First-principles data

At the r2SCAN level, Hf2TaZn (P4/mmm) shows a PDOS(EF) of hafnium 5d orbitals per eV per atom of Hf of 0.92, a PDOS(EF) of tantalum 5d orbitals per eV per atom of Ta of 1.13 and a PDOS(EF) of zinc 3d orbitals per eV per atom of Zn of 0.020.

At the r²SCAN+rVV10 level, monoclinic Sr₆Se₅S (No. 12) shows a band gap pressure coefficient of -44.0 meV/GPa, a calculated band gap volume deformation potential of 2.11 eV, a calculated rate of change of the minimum vertical gap with the natural logarithm of volume of 1.55 eV and a K of 47.9 GPa.

At the r2SCAN level, trigonal barium calcium osmium oxide BaCaOsO₆ (No. 149) shows a formation energy of -2.1 eV atom⁻¹.

According to r2SCAN, cubic cerium neptunium nitride Ce₂Np₂N₇ (No. 227) has an avg. Bader vol. (Ce) of 16.4 Å^3, an avg. Bader vol. (Np) of 14.4 Å^3 and an avg. Bader vol. (N) of 13.2 Å^3.

At the r2SCAN level, rhombohedral niobium ruthenium germanide Nb₃Ru₄Ge (No. 166) shows a bare conduction-electron plasma energy Ep of 2.76 eV, a minimum unscreened plasma energy over polarizations of 2.12 eV, a position of the lowest plasmon resonance of 23.22 eV, an opaque-surface solar absorptance α_sol of 41 %, a visible light transmittance of a 10 nm film of 12 % and a hyperbolic window width of 0.00 eV.

According to r²SCAN+U, Cu3Mn4ThO12 (Im-3) has a reflectance trough wavelength of 580 nm and a reflectance at the dip of 15 %.

According to r2SCAN, Ca2PdZn2P3 (P63/mmc) has an avg. Bader vol. (Ca) of 13.5 Å^3, an avg. Bader vol. (Pd) of 21.6 Å^3, an avg. Bader vol. (Zn) of 14.2 Å^3 and an avg. Bader vol. (P) of 26.1 Å^3.

According to r²SCAN+rVV10, rhombohedral gold bismuth antimonide Au₂BiSb₃ (No. 148) has a minimum Au–Sb interatomic distance of 2.79 angstrom and a minimum Au–Bi interatomic distance of 2.82 angstrom.

According to r²SCAN+rVV10, trigonal thallium silver rhenium chloride TlAgReCl₆ (No. 163) has a basal-plane hole effective mass of 3.7 m₀ and a mh* (∥ c) of 3.0 m₀.

According to r2SCAN, orthorhombic CaGdCuSe₂S (No. 63) has a Gd quadrupolar coupling constant CQ (absolute value) of 50.3 MHz, a Gd NQR frequency ν_NQR (highest line) of 25.2 MHz, a Cu-site Vzz of 0.21 ×10²¹ V/m², an EFG asymmetry parameter η at the Cu site of 0.23, a Cu quadrupolar coupling constant CQ (absolute value) of 1.10 MHz and a Cu NQR frequency ν_NQR (highest line) of 0.553 MHz.

According to r²SCAN+rVV10, triclinic IrSe₂ (iridium diselenide) (No. 2) has an Ir 5d orbital occupancy per atom of 7.6, an Ir 5d-band center vs. VBM (occupied states) of -3.47 eV, a Se 4p orbital occupancy per atom of 4.2 and a Se 4p-band center vs. VBM (occupied states) of -3.87 eV.

According to r2SCAN, Ti6ON5 (C2/m) has an interband imaginary permittivity ε″ at 0.5 eV of 101, an interband imaginary permittivity ε″ at 0.75 eV of 74, an interband imaginary permittivity ε″ at 1 eV of 41, an interband imaginary permittivity ε″ at 1.25 eV of 21, an interband imaginary permittivity ε″ at 1.5 eV of 13 and an interband imaginary permittivity ε″ at 2 eV of 6.0.

According to r²SCAN+U, monoclinic sodium cerium chloride Na₃Ce₂Cl₈ (No. 12) has a net magnetic moment μ of 0.2 μ_B/atom.

At the r2SCAN level, cubic titanium tungsten nitride Ti₃WN₄ (No. 221) (remark: metallic, and in good metals electrons carry most of the heat) shows a bulk/shear modulus ratio of 1.87, a speed of longitudinal sound waves of 8.16 km s⁻¹, a shear wave velocity of 4.56 km s⁻¹, an average elastic wave velocity vm of 5.07 km s⁻¹, a TD of 710 K and a theoretical minimum κL of 2.1 W/(m·K).

According to r²SCAN+rVV10, monoclinic PbSCl (No. 12) has a conduction-band effective mass of 0.75 m₀.

At the r²SCAN+rVV10 level, tetragonal Pd-Bi compound PdBi₄ (No. 125) shows a Re εr at 633 nm wavelength of -5.5 and an imaginary part of the dielectric function at 633 nm of 33.